We ran SCAN+rVV10 on monoclinic Pd12SnBiAs2 (palladium tin bismuth arsenide) [P2/m] (remark: doubtful: it includes the strain energy of another functional's geometry) and found that its heat of formation is -0.28 eV/atom.

We ran DFT (PBEsol) on a neutral N vacancy (next to 4 Hf and 2 Mg) in MgHf3N4 [Pm-3m] (32-atom cell, from the pure elements) and found that its defect formation enthalpy ΔH_f is 4.03 eV.

We ran DFT (PBEsol) on a La atom occupying an Y lattice site (LaY) (next to 2 Al, 10 Y and 1 Zn) in triclinic intermetallic Y8ZnAl2 [P-1] (1/24 substitution) and found that its average DOS within approximately ±0.4 eV of the Fermi level is 1.055 states/eV per atom.

When the tetragonal intermetallic V4WIr5(101) surface [P4/mmm] (thickness t = 10.8 Å) is calculated with vdW-DF3-opt2, the vacuum work function is 4.72 eV.

When a (11-20)-oriented surface of hexagonal RbZnP (rubidium zinc phosphide) [P-6m2] (thickness t = 10.1 Å) is calculated with DFT-LDA (remark: doubtful: it includes the strain energy of another functional's geometry), the γ_surf is 0.54 J m⁻².

We ran DFT (PBEsol) on a (10-11)-oriented surface of trigonal ScAl2Si2 (scandium aluminum silicide) [P-3m1] (thickness t = 9.3 Å) and found that its average DOS within approximately ±0.2 eV of the Fermi level is 0.383 states/eV per atom.

When the (11-20) surface of NaLiZnTe2 [P3m1] (11.0 Å film) is calculated with HSE06 hybrid DFT, the ionization energy is 5.41 eV.

When the (100) surface of Ca2Ag3In2 [C2/m] (15.3 Å film) is calculated with DFT-LDA, the vacuum work function is 3.11 eV.

When a Bi atom occupying a vanadium lattice site (Bi_{V}) in hexagonal trivanadium tetrasulfide [P63/m] (1/12 substitution) is calculated with r²SCAN+SOC, the average DOS within approximately ±0.4 eV of the Fermi level is 0.472 states/eV per atom.

When cubic Cu3AsS4 [P-43m] is calculated with HSE03, the average DOS within approximately ±0.4 eV of the Fermi level is 0.189 states/eV per atom.

We ran PBEsol+DMFT on the rhombohedral intermetallic Co4Cu(0001) surface [R-3m] (thickness t = 10.1 Å) and found that its largest lasting magnetic moment of any d shell in the paramagnetic regime is 0.959 μ_B, its instantaneous d-shell moment (maximum over sites) is 1.674 μ_B and its quasiparticle mass renormalization is 2.473.

We ran TASK on a neutral Hf vacancy (VHf) in a sheet of Hf2ZrS2Se4 (simulation box of 27 atoms) (remark: doubtful: the cell, or its vacuum, may be too small for this result) and found that its calculated widest DOS gap near the Fermi level E_F is 1.489 eV and its calculated energy of the lowest unoccupied state relative to the highest occupied state is 0.139 eV.

We ran DFT (PBEsol) on a neutral La vacancy (VLa) in tetragonal intermetallic LaPt3Sn [P4mm] (30-atom simulation cell, with respect to the elemental phases) and found that its defect formation enthalpy ΔH_f is 4.74 eV.

We ran r²SCAN+D3(BJ) on a neutral Se vacancy (site 4 of 6) in BiSb5Se6Te3 [P1] (30-atom cell, from the pure elements) and found that its defect formation enthalpy ΔH_f is 1.64 eV.

We ran r2SCAN meta-GGA on cubic intermetallic ScZrCo2 [Fm-3m] and found that its volume per atom is 16.0 Å3/atom.

When the (110) surface of RuCoGa2 [Fm-3m] (10.3 Å film) is calculated with r2SCAN meta-GGA, the mean NN distance is 2.497 angstrom, the slab thickness d between the centres of the outermost atoms is 8.479 angstrom and the minimum interatomic distance is 2.444 angstrom.